First-principles data

Compound & System & Functional & Remark & Outgoing kinetic energy of the scattered xenon projectile [eV] & Retained energy fraction of reflected Xe [%] & Xe reflection angle (from the surface normal) [°] & θ$_{scat}$ of reflected Xe (measured from the incident direction) [°] \\
\hline
fluorinated monoclinic HfO$_2$($\bar{1}$11) with 18.3 × 10¹⁴ F atoms/cm² & one impact of a neutral 50 eV Xe atom, incident along the surface normal, aim point 0.1 Å from the topmost Hf, trajectory 0.54 Å from F (1.8 Å above the top) and 0.10 Å from a top Hf, T = 0 K & r2SCAN molecular dynamics & not checked against measurements; one trajectory, not a mean & 1.79 & 3.6 & 19 & 161 \\